Computed values

At the PBEsol level, tungsten on a lattice site in cubic diamond (carbon) (charge state -1, 1 unpaired electron) (remark: rough, as its electronic state depends on the k-points; rough, as its distortion may be an artifact of one k-point; the force constants are rough; sensitive to a small gap between the defect's levels) shows an on-site force constant of W along the softest direction of 47.5 eV/Å², a middle eigenvalue of the on-site force-constant matrix of W of 49.1 eV/Å² and a W self-force constant along the stiffest principal axis of 58.4 eV/Å².
According to PBEsol, tungsten substituting for gallium in gallium(III) antimonide (defect charge +1, spin magnetic moment 2 μ_B) (remark: the host's gap nearly or wholly closes in this functional) has a W self-force constant (same in all directions) of 14.6 eV/Å².